Calculated properties

## clean (110) facet of W, reaction [C6H13S]* + MoCl5 → Cl* + [C6H13S]MoCl4 at a full inhibitor layer of hexanethiol (bound by HexSH → C6H13S* + ½ H2; 6.1 per nm²), slab cell with a surface area of 1.48 nm²
optB88-vdW//r²SCAN+rVV10 results
remark: not checked against measurements; the top may be a constrained point on the way into the layer
transition-state energy (relative to the separated reactants): 2.82 eV